DFT results

compound	case	theory	remark	result
a-SiC:H with 42 at.% H (modeled as Si<sub>40</sub>C<sub>44</sub>H<sub>60</sub>)	reaction Si-C + H2S → Si-SH + H-C of one molecule with one Si-C bond, at one 1.9 Å bond picked for a low transition state, with the attacked Si bonded to 4 C, and the leaving C to 4 Si at angles of 86°, 121° and 122° to the bond, with the molecule beside it, before it reacts	r2SCAN+rVV10	the glass is a bond-switching model	distance from the attacked Si to the leaving C 1.90 Å; distance from the attacked Si to the molecule's S 3.19 Å; distance from the molecule's S to the transferred H 1.34 Å; distance from the leaving C to the transferred H 4.40 Å
organosilicate glass (SiCOH) with CH2 as a quarter of its bridges (modelled as Si32C16O48H32)	reaction Si-C + H2S → Si-SH + H-C of one molecule with one Si-C bond, at one 1.85 Å bond picked for a low transition state, with the attacked Si bonded to 2 O and 2 C, and the leaving C to 2 H and 2 Si at angles of 106°, 111° and 114° to the bond, with the molecule beside it, before it reacts	r2SCAN+rVV10	the glass is a bond-switching model	distance from the attacked Si to the leaving C 1.85 Å; distance from the attacked Si to the molecule's S 3.84 Å; distance from the molecule's S to the transferred H 1.35 Å; distance from the leaving C to the transferred H 3.16 Å
hydrogenated amorphous silicon carbonitride (a-SiCN:H, 21 at.% H, Si<sub>46</sub>N<sub>32</sub>C<sub>26</sub>H<sub>28</sub> cell)	reaction Si-C + H2 → Si-H + H-C of one molecule with one Si-C bond, product end of the path, representative 1.96 Å Si–C bond, Si with 3 N and 1 C, departing C with 4 Si at 111°, 122° and 127° to the bond	r2SCAN+rVV10	the glass is a bond-switching model	distance from the attacked Si to the leaving C 3.14 Å; distance from the attacked Si to the molecule's attacking H 1.44 Å; distance from the molecule's attacking H to the transferred H 1.63 Å; distance from the leaving C to the transferred H 1.08 Å